Computed values

According to PET-OMat-S (machine-learned potential), SmCoSn (P4/nmm) has a mean atomic volume of 22.6 Å³/atom.